First-principles data

Ti2N (dititanium nitride) in P4_2/mnm, Cl_i center, host N forced off its site and replaced there by Cl, exposed to 1 bar HCl + 1 bar H2, compound formation suppressed / PBEsol on rescaled r2SCAN geometries (remark: not checked against measurements; the lowest interstitial has a host atom off its site, which may take a high barrier to reach; in the undisturbed crystal it would dissolve less, bind to vacancies more strongly and perhaps move faster) / log₁₀ solubility of Cl (Cl/host atomic ratio) at 100 °C -35.5 / log₁₀ solubility of Cl (Cl/host atomic ratio) at 400 °C -21.9 / log₁₀ solubility of Cl (Cl/host atomic ratio) at 800 °C -15.5
W2C (ditungsten carbide) in P-31m, Cl_i center, in equilibrium with Cl2 at 1 bar, compound phases excluded / RPBE on rescaled r2SCAN geometries (remark: not checked against measurements) / log₁₀ solubility of Cl (Cl/host atomic ratio) at 100 °C -84.2 / log₁₀ solubility of Cl (Cl/host atomic ratio) at 400 °C -49.2 / log₁₀ solubility of Cl (Cl/host atomic ratio) at 800 °C -32.9